Calculations on Ag with RPBE + Boltzmann transport with electron-phonon scattering (remark: the same calculation in r2SCAN missed its lab check on Hall coefficients for a constant mean free path) yield an ordinary weak-field Hall coefficient at 295 K (negative if electron-like) of -0.955 ×10⁻¹⁰ m³/C and a phonon-limited Hall mobility at 295 K of 44 cm²/(V s).
With transition-state theory on r²SCAN+rVV10, we obtain for tricarbonyl(trimethylenemethane)ruthenium adsorbed on OH-terminated amorphous HfO2 (6.7 OH nm⁻²) (slab cell with a surface area of 1.19 nm²) (remark: not checked against measurements; one patch of a glass that a learned potential made) a Arrhenius activation energy of molecular desorption (250 °C) of 0.75 eV, a log10 of the prefactor of molecular desorption in s⁻¹ (250 °C) of 17.0, a log10 of the rate constant of molecular desorption in s⁻¹ (150 °C) of 8.0, a log10 of the rate constant of molecular desorption in s⁻¹ (250 °C) of 9.8, a log10 of the rate constant of molecular desorption in s⁻¹ (350 °C) of 10.9 and a log10 of the rate constant of molecular desorption in s⁻¹ (450 °C) of 11.7.
With ωB97M-V//ωB97X-D3(BJ), we obtain for the gas-phase dissociation CoHF2⁺ (rearranged) → CoF2⁺ + H (remark: not checked against measurements) a dissociation energy at 0 K of 4.51 eV.
Calculations on Ni substituting for Rh at the Σ3 (111)[1-10] symmetric tilt grain boundary in CsCl-type RhAl (substituting on the most compressed Rh site, one solute atom per 0.61 nm²) with r2SCAN (remark: not checked against measurements) yield a segregation energy from a substitutional site in bulk RhAl (negative if bound) of -0.20 eV.
With HSE06, we obtain for a single H atom adsorbed on a suspended h-BN monolayer (remark: not checked against measurements) a binding energy of the free neutral atom to the sheet (positive if bound) of 0.00 eV.
With HSE06, we obtain for an oxygen divacancy in α-quartz SiO2 (charge -1, spin 1/2, about C2 symmetry, nucleus: O with 2 Si at 1.61 Å, 3.67 Å from the atom with the most spin, mean of 2 alike) a principal ¹⁷O hyperfine value (smallest in size) of -5.37 MHz, a principal ¹⁷O hyperfine value (middle in size) of -5.44 MHz, a principal ¹⁷O hyperfine value (largest in size) of -7.44 MHz and a core-polarization part of the isotropic ¹⁷O hyperfine coupling of 0.31 MHz.
With optB86b-vdW on r²SCAN geometries, we obtain for vacancy-assisted silicon migration in Ti2CN (No. 141) (ordered alloy, substitutional on the Ti site, paired with a Ti vacancy) (remark: not checked against measurements; activation energies built on it missed their lab check) a migration barrier (along [100]) of 4.06 eV, a upper bound on the migration barrier (in all three dimensions) of 4.09 eV and a top of the highest hop in which the guest moves (above the lowest guest-vacancy pair) of 1.59 eV.
Calculations on CH2CCHC on O-precovered Ir(111) (3.9 O/nm²) (lateral cell area: 1.03 nm²) with RPBE//rev-vdW-DF2 (remark: the same calculation in rev-vdW-DF2 missed its lab check on clean surfaces) yield a formation energy (against CH4(g) and H2(g)) of 5.67 eV and a change in adsorption energy from the clean surface (positive if weaker) of 0.62 eV.